Computed values

hexagonal V2AlN (P63/mmc), (11-20) slab, d_slab = 7.1 Å | r2SCAN | electron work function 3.78 eV
tetragonal Ca2LaCu (P4mm), (110) slab, d_slab = 7.6 Å | PET-MAD-S 1.6 (machine-learned potential) | surface energy 0.63 J/m^2
trigonal ZrTaC2 (P3m1) | r2SCAN | electronic density of states near the Fermi level (within about 0.4 eV) 0.248 states/eV per atom
orthorhombic CdSn2S3 (Imm2), sheet, layer count 2 | N12-SX | computed minimum direct band gap 1.496 eV
monoclinic Hf8W4Al11Sn (C2/m) | WC | electronic density of states near the Fermi level (within about 0.4 eV) 0.626 states/eV per atom
tetragonal V2Te (P4/nmm), Br_{Te}, substitution level 1/8 | r2SCAN+D3(BJ) | substitution energy -0.09 eV
monoclinic ordered Ba0.2Sr0.8O (C2/m) | MACE-MPA-0 (machine-learned potential) | K0 80 GPa
cubic ZrCoNiSn (F-43m), (110) slab, d_slab = 6.6 Å | r2SCAN | electron work function 3.93 eV